Formula & Symmetry & Case & Functional & Remark & Result \\
\hline
gallium aluminum nitride GaAl2N3 & Cc, No. 9 & Si_Al & a hydrogen-like model (on r2SCAN's band mass) & a hydrogen-like estimate & defect's deepest level by HSE06, from the nearer band edge 0.05 eV; dopant donor level below the conduction-band bottom, by HSE06 0.05 eV \\
sodium indium gallium oxide Na5In2Ga3O10 & I-4, No. 82 & H_i & a hydrogen-like model (on r2SCAN+rVV10's band mass) & a hydrogen-like estimate & defect's deepest level by HSE06, from the nearer band edge 0.09 eV; interstitial hydrogen's donor level below the conduction-band bottom, by HSE06 0.09 eV \\
cesium erbium sulfide CsErS2 & P6_3/mmc, No. 194 & Ba_Cs & a hydrogen-like model (on r2SCAN+rVV10's band mass) & a hydrogen-like estimate; 4f levels left out & defect's deepest level by HSE06, from the nearer band edge 0.05 eV; dopant donor level below the conduction-band bottom, by HSE06 0.05 eV \\
YVO4 & I41/amd & Mo on V's site & the study of a defect in HSE06 (with r2SCAN's lattice and size correction) & - & defect's deepest level by HSE06, from the nearer band edge 0.65 eV; dopant donor level below the conduction-band bottom, by HSE06 0.65 eV \\